First-principles data

## N diffusion along the Σ3 (112)[1-10] symmetric tilt grain boundary in fcc Cu
RPBE results
remark: the same calculation in r2SCAN missed its lab check
segregation energy from its most stable site in bulk Cu (negative if bound): -0.29 eV

## N diffusion along the coincident-site Cu(111)/TaN(0001) heterointerface (Ta-terminated, WC-type TaN), periodic interface cell with 4:3 surface cells, 30° between the lattices, TaN strain -0.6% × -0.6%
PBEsol results
remark: the same calculation in r2SCAN missed its lab check; an idealized interface
segregation energy from its most stable site in bulk Cu (negative if bound): -2.71 eV